The (11-20) surface plane of rhombohedral YNi₂CuGa₄ in No. 166 (8.1 Å thick film) was studied in hybrid DFT (HSE06), where its calculated band gap equals 0.00 eV.
The (11-20) surface plane of rhombohedral CsHSe in No. 160 (14.0 Å thick film) was studied in sX-LDA, where its ionisation energy equals 5.02 eV.
A (110)-oriented slab of HfFeRhAl (approximately 9 Å thick, with Ga on the outermost Al sites) was studied in hybrid DFT (HSE06), where its mean density of states in a window of roughly ±0.2 eV centred on EF equals 0.283 states/eV per atom, its degree of spin polarisation around EF equals 38.32 % and its maximum local spin moment equals 2.592 μB.
Within hybrid DFT (HSE06), 4H-zinc monosulfide is found to have a calculated max. energy gap near EF of 3.339 eV and a calculated E_gap (HOMO-LUMO) of 3.339 eV. In experiments on it, the band gap is 3.85 eV (4H).
Within DFT (PBEsol), a neutral O vacancy in Zr3TiO in Pm-3m (35-atom cell) is found to have a mean density of states in a window of roughly ±0.4 eV centred on EF of 0.983 states/eV per atom.
Within DFT (r2SCAN), a Cl atom occupying a S lattice site (Cl_S) (site 5 of 7) in trigonal ordered Cd₀.₆₂₅Zn₀.₃₇₅S₀.₈₇₅Se₀.₁₂₅ in No. 156 (1 in every 21 substituted) (remark: doubtful) is found to have a calculated max. energy gap near EF of 1.168 eV.
ZrTi2Al5 in C2/m was studied in DFT (r2SCAN), where its lattice parameter a equals 5.658 Å, its lattice parameter b equals 5.658 Å and its lattice parameter c equals 8.772 Å.
An Au atom occupying a Ta lattice site (Au_Ta) in M-gadolinium orthotantalate (1 in every 4 substituted) was studied in BEEF-vdW (remark: doubtful: it includes the strain energy of another functional's geometry), where its energy of substitution equals 12.25 eV.
Within MS0, Sb4ScBi3Se6Te6 in Pm (remark: doubtful: it includes the strain energy of another functional's geometry) is found to have an E_form of -0.37 eV per atom.
Within DFT (r2SCAN), a neutral Pd-on-La antisite (Pd_La) (6-fold site) in hexagonal LaPd₄B in No. 191 (supercell of 36 atoms) is found to have a mean density of states in a window of roughly ±0.4 eV centred on EF of 0.359 states/eV per atom.
Au substituting for Pt (next to 6 Y) in Y6Pt13Ga4 in Im-3m (1 in 26) was studied in hybrid DFT (HSE06), where its mean density of states in a window of roughly ±0.4 eV centred on EF equals 0.299 states/eV per atom.
The (11-20) surface plane of hexagonal CoPdNi₂ in No. 187 (3.8 Å thick film) was studied in DFT (r2SCAN), where its workfunction equals 4.48 eV.
The (100) surface plane of tetragonal Pd₃Sn in No. 139 (6.1 Å thick film) was studied in HSEsol, where its calculated band gap equals 0.00 eV.
A Bi dopant on an Al site in NiAs-type AlP (1 out of 24) was studied in r2SCAN+SOC, where its mean density of states in a window of roughly ±0.4 eV centred on EF equals 0.141 states/eV per atom.
ullmannite nickel antimonide sulfide was studied in DFT (PBEsol), where its mean density of states in a window of roughly ±0.4 eV centred on EF equals 0.455 states/eV per atom.
Within DFT (PBEsol), the (110) surface plane of monoclinic Nb₂Te₃ in No. 11 (9.5 Å thick film) is found to have an EA of 3.71 eV.
Within DFT (r2SCAN), a neutral O monovacancy (V_O) (site 4 of 4) in orthorhombic NbWTi₂O₈ in No. 35 (supercell of 24 atoms) is found to have a mean density of states in a window of roughly ±0.4 eV centred on EF of 0.382 states/eV per atom.
monoclinic ordered TaMoSe₃.₅Te₀.₅ in No. 6 was studied in rVV10, where its mean density of states in a window of roughly ±0.4 eV centred on EF equals 0.613 states/eV per atom.
Within DFT (PBEsol), monoclinic Cu₂SnTeS₂ in No. 9 is found to have an E_form of -0.27 eV per atom.
The (0001) surface of Pt2NiCu9 in P-3m1 (6.3 Å film) was studied in EAM (force field), where its γ_surf equals 2.14 J/m².
Within hybrid DFT (HSE06), cubic TaRuCoAl in No. 216 is found to have a mean density of states in a window of roughly ±0.4 eV centred on EF of 0.255 states/eV per atom, a degree of spin polarisation around EF of 99.27 % and a maximum local spin moment of 1.525 μB.
A (11-20) film of LaFe2Si (about 8 Å thick (on the ordered crystal's own axes)) was studied in HSE12s, where its magnetic moment per atom equals 1.28 μB per atom.
Within DFT-LDA, a neutral Ni-on-Mo antisite (next to 6 Mo, 4 Ni and 2 W) in W3Mo3Ni2 in P4mm (32-atom cell, from the pure elements) (remark: doubtful: it includes the strain energy of another functional's geometry) is found to have a defect formation energy of 0.06 eV.
Within HISS, the (110) surface plane of tetragonal Fe₂Al in No. 141 (3.8 Å thick film) (remark: doubtful) is found to have a degree of spin polarisation around EF of 48.00 %.